Calculations on a Si atom (in Cl2Si; bonded to 2 Cl, and to 2 O of the surface) of the adsorbed product of the step O-H* + O-SiCl3* → (O)2SiCl2* + HCl (earlier: SiCl4 binds at O-H and loses Cl as HCl) on InGaZnO4 (amorphous, 6.9 surface OH per nm²) (adsorbate coverage of 0.86 per nm²) with r2SCAN+rVV10 (remark: one small patch, and a learned potential made the glass; the surface is metastable, as it has a lower form; the product may have lower forms) yield a shortest bond length Si-Cl of 2.03 Å, a longest bond length Si-Cl of 2.10 Å, a bond length Si-O (to the surface) of 1.60 Å and a height above the adsorbate-free surface's top heavy atom of 0.3 Å.